Within HSE06 hybrid DFT, the (110) surface of RuFeRhGa in F-43m (6.3 Å film) (remark: doubtful: it includes the strain energy of another functional's geometry) is found to have a surface energy of 2.32 J/m². the Sr₂Ga₂Al (010) surface in C2/m (slab thickness = 9.2 Å) was studied in SOGGA (remark: doubtful: it includes the strain energy of another functional's geometry), where its surface energy equals 0.89 J/m². the half-Heusler TiIrAs (110) surface (slab thickness = 10.4 Å) was studied in DFT (PBEsol), where its surface energy equals 1.97 J/m². Within r2SCAN meta-GGA, the Sc₂ZrO (112̄0) surface in P6₃/mmc (slab thickness = 7.9 Å) is found to have a surface energy of 1.49 J/m².